First-principles data

- Mg$_{2}$La$_{3}$In (P4/mmm, no. 123): PBEsol N(E) within ~0.2 eV of E$_{F}$ 1.143 states/eV per atom, G$_{Hill}$ 20.28 GPa, E$_{VRH}$ 52.04 GPa, second-order elastic constant C$_{11}$ 51.12 GPa, second-order elastic constant C$_{12}$ 35.48 GPa, second-order elastic constant C$_{13}$ 34.26 GPa
- (11-20) Mg$_{4}$Ag$_{3}$Ge surface (R-3m, no. 166), 7.0 Å film: HSE06 (remark: doubtful: it includes the strain energy of another functional's geometry) surface energy γ 0.73 J/m^2
- (10-11) ScCr$_{6}$Ge$_{6}$ surface (P6/mmm, no. 191), 7.6 Å film: BEEF-vdW (remark: doubtful: the cells may be in different spin or electronic states, so their differences needn't come from the stated change) magnetization M 0.38 Bohr magnetons per atom
- HfPd3Te7Se (P3m1), S substituting for Te (site 2 of 7), 1 in 21: SOGGA (remark: doubtful: it includes the strain energy of another functional's geometry) substitution energy 0.19 eV
- Cu$_{2}$HgSiS$_{2}$Se$_{2}$ (Fmm2, no. 42): HSE06 theoretical min. direct gap 1.343 eV
- ZrTi2TaGe2 (P4mm), neutral Ti vacancy, 24-atom cell, from the pure elements: HSE06 (remark: doubtful: it includes the strain energy of another functional's geometry) formation energy 1.79 eV
- TaMoN (P4/nmm, no. 129), selenium substitutional on nitrogen (SeN), 25% Se: r2SCAN unit-cell parameter a 3.046 Å, c-axis lattice parameter 9.878 Å, average distance from the dopant site to its 6 nearest neighbors 2.895 Å, change in cell volume per atom 23.86 %
- cobalt(II) fluorosulfate (P-3, no. 147), sheet, 2 layers: LDA+U theoretical energy gap 2.75 eV
- CrFe$_{2}$Al (P4/mmm, no. 123), neutral aluminum-site vacancy (VAl), 32-atom cell, from the pure elements: r2SCAN+rVV10 (remark: doubtful: the cells may be in different spin or electronic states, so their differences needn't come from the stated change) formation energy 2.43 eV
- Ti$_{2}$TaCu$_{6}$ (P6/mmm, no. 191), lithium substitutional on copper (LiCu), 16.7% Li: r2SCAN unit-cell parameter a 7.374 Å, c-axis lattice parameter 2.553 Å, average distance from the dopant site to its 11 nearest neighbors 2.674 Å, change in cell volume per atom 1.304 %
- CuSe2Cl (P21/c), sheet, 3 layers: HISS+SOC ionization potential (IP) 6.81 eV
- La$_{5}$Ir$_{2}$Zn$_{5}$ (C2/m, no. 12): BLYP (remark: doubtful: it includes the strain energy of another functional's geometry) E$_{form}$ -0.51 eV per atom
- MgLa$_{2}$Sn$_{9}$ (P4/mmm, no. 123), neutral tin-site vacancy (VSn) (site 1 of 4), 24-atom cell, from the pure elements: optB86b-vdW (remark: doubtful: it includes the strain energy of another functional's geometry) formation energy 0.61 eV
- (101) Ba$_{9}$In$_{4}$ surface (I4/m, no. 87), 5.4 Å film: LDA N(E) within ~0.2 eV of E$_{F}$ 0.764 states/eV per atom
- Sr$_{2}$Zn$_{2}$In$_{3}$Ga$_{3}$ (C2, no. 5): r2SCAN theoretical energy gap 0.00 eV
- Ta$_{3}$Nb$_{4}$Rh, (110) film, about 9 Å thick, with Mo for the outermost Nb: HSE06 N(E) within ~0.2 eV of E$_{F}$ 0.713 states/eV per atom
- Li$_{8}$TeSe$_{3}$O$_{16}$ (P2, no. 3): GW (G0W0 from r2SCAN) theoretical energy gap 4.76 eV
- Ca$_{2}$IrNiO$_{6}$ (C2/m, no. 12): PBEsol N(E) within ~0.4 eV of E$_{F}$ 0.597 states/eV per atom, spin polarization near E$_{F}$ -24.14 %, largest local magnetic moment (spin contribution) 0.621 μ_B
- (010) Zr$_{2}$CoSi surface (Pmc2$_{1}$, no. 26), 10.6 Å film: HSE06 vacuum work function 3.70 eV
- AuSnAs (P3m1, no. 156): SevenNet-0 (machine-learned potential) E$_{form}$ -0.07 eV per atom
- GaAl7N7As (Pm), neutral Al interstitial, 32-atom cell: HSE06 theoretical electronic gap between occupied and empty levels 0.000 eV
- VWMoRu (F-43m, no. 216): HSE06 theoretical energy gap 0.00 eV
- (100) SrIrSi surface (P4/nmm, no. 129), 8.2 Å film: r2SCAN N(E) within ~0.2 eV of E$_{F}$ 0.544 states/eV per atom
- (110) Ag$_{3}$In$_{2}$Sn$_{2}$ surface (C2/m, no. 12), 9.0 Å film: OFR2 N(E) within ~0.2 eV of E$_{F}$ 0.373 states/eV per atom